Computed values

When CsAgSeF6 (P312) (on the lattice of CsKSeF6) is calculated with TASK, the calculated smallest direct gap is 5.040 eV.

We ran hybrid DFT (HSE06) on HfSn2O6 (P-31m) (+1.2% uniaxial strain along [0001]) and found that its volume is 12.1 Å³ per atom.

When KCu4P3 (R-3m) is calculated with BLYP (remark: doubtful: it includes the strain energy of another functional's geometry), the energy of formation is -0.11 eV per atom.

When Hf2V3Pt (R-3m, rhombohedral) is calculated with PBEsol+DMFT, the largest lasting moment of a d shell in the paramagnet is 0.247 μB, the largest instantaneous moment of a d shell is 1.918 μB and the mass enhancement of the quasiparticles is 1.254.